Computed values

compound & space group & case & functional & result & experiment \\
\hline
Ti$_2$TcIr & No. 225 & - & r²SCAN+rVV10 & density 10.99 g/cm³; energy above competing phases -151 meV/atom; cohesive energy 6.95 eV/atom; states at Fermi level 0.21 per eV per atom & - \\
(pentafluorophenyl)silver(I) & No. 63 & - & r²SCAN+rVV10 & density 3.04 g/cm³; energy above competing phases 391 meV/atom; cohesive energy 5.14 eV/atom & - \\
YRe$_2$SiC & No. 63 & - & r2SCAN & density 10.75 g/cm³; energy above competing phases -29 meV/atom; cohesive energy 6.84 eV/atom; states at Fermi level 0.43 per eV per atom & - \\
MnZrO3 & R-3 & - & r²SCAN+U & density 5.23 g/cm³; energy above competing phases 40 meV/atom & - \\
Ca7Ni12MnO32 & Cm & - & r²SCAN+U & density 4.54 g/cm³; energy above competing phases 68 meV/atom & - \\
niobium monoarsenide & No. 109 & - & r2SCAN & density 7.93 g/cm³; energy above competing phases -109 meV/atom; cohesive energy 5.43 eV/atom; states at Fermi level 0.06 per eV per atom & density = 7.93 g/cm³ (tetragonal) \\
Mg4ZnS5 & I-4m2 & - & r2SCAN & density 2.43 g/cm³; energy above competing phases 33 meV/atom; cohesive energy 3.81 eV/atom & - \\
Fe$_3$Pt$_4$Ag & No. 123 & - & r2SCAN & density 15.08 g/cm³; energy above competing phases 64 meV/atom; cohesive energy 5.17 eV/atom; states at Fermi level 0.43 per eV per atom & - \\
TiSn$_2$O$_6$ & No. 136 & - & r²SCAN+U & density 6.09 g/cm³; energy above competing phases 27 meV/atom & - \\
CsErZnTe$_3$ & No. 63 & - & r2SCAN & density 5.69 g/cm³; energy above competing phases -26 meV/atom & density = 5.916 g/cm³ (orthorhombic, 153 K, calculated from X-ray cell) \\
Hf35Ag & P-6m2 & no spin & r2SCAN & density 13.21 g/cm³; cohesive energy 6.25 eV/atom; states at Fermi level 0.685 per eV per atom & - \\
Ni$_5$Si$_2$ & No. 123 & - & r2SCAN & density 7.46 g/cm³; energy above competing phases 48 meV/atom; cohesive energy 5.09 eV/atom; states at Fermi level 0.19 per eV per atom & Ni5Si2 (hexagonal, P321): density = 7.58 g/cm³ \\
Ba2NbVO6 & I4/mmm & - & r2SCAN & density 6.46 g/cm³; energy above competing phases 4 meV/atom; cohesive energy 6.34 eV/atom; states at Fermi level 0.20 per eV per atom & - \\
BGGS & No. 1 & - & r2SCAN & density 3.80 g/cm³; energy above competing phases -9 meV/atom; cohesive energy 4.04 eV/atom & BaGa2GeS6 (trigonal, R3): density = 3.902 g/cm³ (calculated from lattice parameters, X-ray) \\
Ba$_{16}$LaMn$_7$O$_{32}$ & No. 12 & - & r²SCAN+U & density 6.28 g/cm³; energy above competing phases 36 meV/atom & - \\
Li$_{16}$Mn$_7$MoTe$_8$O$_{48}$ & No. 146 & - & HSE06 & density 5.19 g/cm³; energy above competing phases 97 meV/atom & - \\